crystal  symmetry  theory  result
CeAc2CuS5  Cmc2_1  r2SCAN  local magnetic moment on Ce 0.96 μB
YFe10Si2  Immm  r2SCAN  local magnetic moment on Y -0.30 μB; local magnetic moment on Si -0.11 μB
GeV2O6  P-1  r2SCAN+U  local magnetic moment on V 0.80 μB
Rh3Cu5  R-3m  r2SCAN  local magnetic moment on Rh 0.30 μB
Rb2NaTiBr6  C2/m  r2SCAN+U+rVV10  local magnetic moment on Ti 0.88 μB
NaUZrSe4  Imma  r2SCAN+rVV10  local magnetic moment on U 2.45 μB; local magnetic moment on Zr 0.20 μB
Cs3Sr(BO3)2  P-3m1  r2SCAN  local magnetic moment on O 0.11 μB
GdAl3C3  P63/mmc  r2SCAN  local magnetic moment on Gd 6.94 μB
Ti5Ga2Ge  I4/mcm  r2SCAN  local magnetic moment on Ga -0.04 μB; local magnetic moment on Ge -0.09 μB
Na3La3UTe8  R-3m  r2SCAN+rVV10  local magnetic moment on U 2.14 μB
ZrNi8  I4/mmm  r2SCAN  local magnetic moment on Zr -0.12 μB
NiMn2S4  C2/m  r2SCAN  local magnetic moment on Ni -1.17 μB; local magnetic moment on Mn 3.63 μB
Ba2Mg3Zn  R-3m  r2SCAN  local magnetic moment on Ba 0.05 μB; local magnetic moment on Zn 0.05 μB
Cs3CeCu2Br9  P-3m1  r2SCAN+rVV10  local magnetic moment on Ce 0.83 μB; local magnetic moment on Cu 0.25 μB
Ag6ReF12  R-3  r2SCAN  local magnetic moment on Ag -0.15 μB; local magnetic moment on Re 1.13 μB
CsSrPuCl6  P-31c  r2SCAN+U  local magnetic moment on Pu 4.72 μB
Co2Ni4Zn  C2/m  r2SCAN  local magnetic moment on Co 1.95 μB; local magnetic moment on Zn -0.04 μB
AgMoBr6  R-3  r2SCAN+U+rVV10  local magnetic moment on Ag -0.24 μB; local magnetic moment on Mo 1.90 μB; local magnetic moment on Br -0.16 μB
PuFeZn2H8  P-3m1  r2SCAN  local magnetic moment on Pu 4.78 μB; local magnetic moment on Fe 0.31 μB
BaPu(PO4)2  C2/m  r2SCAN+U  local magnetic moment on Pu 3.54 μB
Cr2TiTe4  Cm  r2SCAN  local magnetic moment on Ti 0.92 μB
NbNi7As2  I4/mmm  r2SCAN  local magnetic moment on Nb 0.07 μB
TaWNi14  P4/mmm  r2SCAN  local magnetic moment on Ta -0.05 μB; local magnetic moment on W -0.06 μB
Ba4CoRe2O12  R-3m  r2SCAN+U  local magnetic moment on Co 2.65 μB